First-principles data

W solute at the fcc Cu Σ3 (112)[1-10] STGB, substitutional solute on the Cu site, 6.39 atoms nm⁻² by DFT-r2SCAN -> shortest W-W distance 2.53 Å, shortest W-Cu distance 2.60 Å, Bader charge of the W solute 0.44 e, expansion normal to the boundary, relative to the clean one 0.17 Å